Dy₃Pt₅Ga₆ (No. 71) by r²SCAN => rigidity modulus 46 GPa, E-modulus 124 GPa
α-quartz GeO2 (P3121) by r²SCAN => rigidity modulus 27 GPa, E-modulus 67 GPa; vs expt.: GeO2 (amorphous): Young's modulus = 43 GPa; GeO2 (rutile, P42/mnm): shear modulus = 150.9 GPa (293 K, Hill average of single-crystal elastic constants, ultrasonic pulse)
MgNiP₄O₁₂ (No. 15) by r²SCAN+U => rigidity modulus 47 GPa, E-modulus 115 GPa
ZrTa₂C₃ (No. 71) by r²SCAN => rigidity modulus 215 GPa, E-modulus 521 GPa
Sr₃Fe₂MoO₉ (No. 14) by r²SCAN+U => rigidity modulus 84 GPa, E-modulus 213 GPa
Mg5Te4S (I-4) by r²SCAN+rVV10 => rigidity modulus 14 GPa, E-modulus 39 GPa
La₃SiN₄F (No. 62) by r²SCAN => rigidity modulus 65 GPa, E-modulus 169 GPa
Ti₃Si (No. 86) by r²SCAN => rigidity modulus 72 GPa, E-modulus 182 GPa
Sc₅SiSe₅ (No. 12) by r²SCAN => rigidity modulus 50 GPa, E-modulus 123 GPa
BaMn₂CmO₆ (No. 123) by r²SCAN+U => rigidity modulus 103 GPa, E-modulus 259 GPa
ScHf₂N₃ (No. 164) by r²SCAN => rigidity modulus 183.1 GPa, E-modulus 444 GPa
ZnBe2S3 (Cc) by r²SCAN => rigidity modulus 55 GPa, E-modulus 138 GPa
CuAlSeS (No. 24) by r²SCAN => rigidity modulus 35 GPa, E-modulus 90 GPa
ZrMn₆Ge₆ (No. 191) by r²SCAN => rigidity modulus 103 GPa, E-modulus 249 GPa
Sc₂SiSe (No. 63) by r²SCAN => rigidity modulus 63 GPa, E-modulus 153 GPa
RhBO3 (R-3c) by r²SCAN+rVV10 => rigidity modulus 119 GPa, E-modulus 306 GPa
Ni₅Ge (No. 67) by r²SCAN => rigidity modulus 81 GPa, E-modulus 216 GPa
MgAl₅O₈ (No. 216) by r²SCAN => rigidity modulus 67 GPa, E-modulus 180 GPa
Hf₂Se (No. 194) by r²SCAN => rigidity modulus 73 GPa, E-modulus 184 GPa
ThSn₂ (No. 63) by r²SCAN+rVV10 => rigidity modulus 44 GPa, E-modulus 112 GPa
Ti₄MoCo₃ (No. 123) by r²SCAN => rigidity modulus 87 GPa, E-modulus 222 GPa
Mg₂Ga₂Se₂S₃ (No. 1) by r²SCAN => rigidity modulus 21 GPa, E-modulus 55 GPa
Zn4SeS3 (Pmn21) by r²SCAN => rigidity modulus 34 GPa, E-modulus 88 GPa
Sr₆Y₂Al₄O₁₅ (No. 5) by r²SCAN+rVV10 => rigidity modulus 60 GPa, E-modulus 151 GPa